Simulation summary

DFT-r2SCAN predicts that TiBiCaO5 [P2_1/c] has a mean Bader atomic volume of calcium of 12.6 Å3, a mean Bader atomic volume of bismuth of 17.5 Å3, a mean Bader atomic volume of titanium of 8.1 Å3 and a mean Bader atomic volume of oxygen of 17.7 Å3.
DFT-r2SCAN predicts that InZnNb6 [Cmmm] has a mean Bader atomic volume of niobium of 17.6 Å3, a mean Bader atomic volume of zinc of 16.5 Å3 and a mean Bader atomic volume of indium of 20.7 Å3.
DFT-r2SCAN predicts that SrLaIr4Ge4 [P4/mmm] has a mean Bader atomic volume of strontium of 17.4 Å3, a mean Bader atomic volume of lanthanum of 20.6 Å3, a mean Bader atomic volume of iridium of 21.1 Å3 and a mean Bader atomic volume of germanium of 16.4 Å3.
r2SCAN+rVV10 predicts that Rb4BiPu3Se8 [R-3m] has a mean Bader atomic volume of rubidium of 28.6 Å3, a mean Bader atomic volume of bismuth of 24.2 Å3, a mean Bader atomic volume of plutonium of 22.0 Å3 and a mean Bader atomic volume of selenium of 37.8 Å3.
r2SCAN+rVV10 predicts that C8H7N3O3 [Cc] has a mean Bader atomic volume of carbon of 9.9 Å3, a mean Bader atomic volume of hydrogen of 5.3 Å3, a mean Bader atomic volume of oxygen of 17.1 Å3 and a mean Bader atomic volume of nitrogen of 10.9 Å3.
DFT-r2SCAN predicts that SnPd6Sc [P4/mmm] has a mean Bader atomic volume of scandium of 9.9 Å3, a mean Bader atomic volume of palladium of 16.9 Å3 and a mean Bader atomic volume of tin of 15.4 Å3.
DFT-r2SCAN gives PdNb3Ti2 [P-1] a mean Bader atomic volume of titanium of 12.6 Å3, a mean Bader atomic volume of niobium of 18.1 Å3 and a mean Bader atomic volume of palladium of 22.1 Å3.
r2SCAN+rVV10 predicts that SnY2Te [P4/mmm] has a mean Bader atomic volume of yttrium of 17.3 Å3, a mean Bader atomic volume of tin of 42.7 Å3 and a mean Bader atomic volume of tellurium of 40.5 Å3.
r2SCAN+rVV10 predicts that Ge3F8 [P2_1/c] has a mean Bader atomic volume of germanium of 13.0 Å3 and a mean Bader atomic volume of fluorine of 13.0 Å3.
r2SCAN+U gives NbCeBa2O6 [I4/m] a mean Bader atomic volume of barium of 23.6 Å3, a mean Bader atomic volume of cerium of 17.0 Å3, a mean Bader atomic volume of niobium of 8.9 Å3 and a mean Bader atomic volume of oxygen of 14.4 Å3.
r2SCAN+U+rVV10 predicts that Cu2(NO3)4·5H2O [C2/c] has a mean Bader atomic volume of copper of 9.7 Å3, a mean Bader atomic volume of nitrogen of 5.4 Å3, a mean Bader atomic volume of hydrogen of 1.7 Å3 and a mean Bader atomic volume of oxygen of 14.3 Å3.
r2SCAN+rVV10 gives Rh2ZnTe4 [Fd-3m] a mean Bader atomic volume of zinc of 18.2 Å3, a mean Bader atomic volume of rhodium of 17.4 Å3 and a mean Bader atomic volume of tellurium of 30.2 Å3.
DFT-r2SCAN gives ordered Ta0.5Nb0.5W7 [Cmmm] a mean Bader atomic volume of tantalum of 14.1 Å3, a mean Bader atomic volume of niobium of 13.4 Å3 and a mean Bader atomic volume of tungsten of 16.5 Å3.
r2SCAN+rVV10 predicts that Rb2Pb2Te3 [C2/c] has a mean Bader atomic volume of rubidium of 30.8 Å3, a mean Bader atomic volume of lead of 31.2 Å3 and a mean Bader atomic volume of tellurium of 51.7 Å3.
DFT-r2SCAN gives Tc2C [P6_3/mmc] a mean Bader atomic volume of technetium of 12.7 Å3 and a mean Bader atomic volume of carbon of 8.3 Å3.
DFT-r2SCAN gives Ba2O5S [C2/m] a mean Bader atomic volume of barium of 26.1 Å3, a mean Bader atomic volume of sulfur of 3.6 Å3 and a mean Bader atomic volume of oxygen of 17.0 Å3.
DFT-r2SCAN predicts that OsLuO4 [P-1] has a mean Bader atomic volume of lutetium of 11.8 Å3, a mean Bader atomic volume of osmium of 10.8 Å3 and a mean Bader atomic volume of oxygen of 12.1 Å3.
DFT-r2SCAN predicts that CuTi6C4 [Cmcm] has a mean Bader atomic volume of titanium of 9.3 Å3, a mean Bader atomic volume of copper of 20.5 Å3 and a mean Bader atomic volume of carbon of 13.1 Å3.
r2SCAN+rVV10 predicts that HfCu2Cl6 [C2/c] has a mean Bader atomic volume of copper of 17.5 Å3, a mean Bader atomic volume of hafnium of 11.8 Å3 and a mean Bader atomic volume of chlorine of 29.1 Å3.
DFT-r2SCAN gives Zn2Au3Sr2 [Cmcm] a mean Bader atomic volume of strontium of 18.8 Å3, a mean Bader atomic volume of gold of 30.1 Å3 and a mean Bader atomic volume of zinc of 17.1 Å3.
r2SCAN+U+rVV10 predicts that MnBr2 [P-3m1] has a mean Bader atomic volume of manganese of 12.2 Å3 and a mean Bader atomic volume of bromine of 34.2 Å3.
r2SCAN+rVV10 predicts that SnZrSe4 [Pmn2_1] has a mean Bader atomic volume of zirconium of 13.4 Å3, a mean Bader atomic volume of tin of 16.7 Å3 and a mean Bader atomic volume of selenium of 32.0 Å3.
r2SCAN+rVV10 predicts that C18H24N6NiS4 [C2] has a mean Bader atomic volume of nitrogen of 12.4 Å3, a mean Bader atomic volume of hydrogen of 6.3 Å3, a mean Bader atomic volume of nickel of 14.2 Å3, a mean Bader atomic volume of carbon of 9.8 Å3 and a mean Bader atomic volume of sulfur of 25.9 Å3.
DFT-r2SCAN gives W2CaSi2C [P4/mmm] a mean Bader atomic volume of calcium of 12.8 Å3, a mean Bader atomic volume of tungsten of 16.2 Å3, a mean Bader atomic volume of silicon of 19.2 Å3 and a mean Bader atomic volume of carbon of 11.6 Å3.